{"compound": "Sn2SiSeS3", "space_group": "Cm", "method": "PET-OMAD-S (machine-learned potential)", "Debye temperature from elastic constants [K]": 192.9}